Computed values

brookite TiO2 with 4 Y for Ti and 2 O vacancies in 8 formula units, space group P21/c, lowest-energy configuration sampled, fully relaxed at zero pressure; r²SCAN+rVV10 (remark: not checked against measurements; the brookite cell is probably only metastable; the brookite cell is partly reconstructed; the brookite cell's phonons weren't tested); average Y bond length: 2.303 Å; effective number of nearest neighbors around Y: 6.5; average Ti bond length: 1.811 Å; effective number of nearest neighbors around Ti: 3.9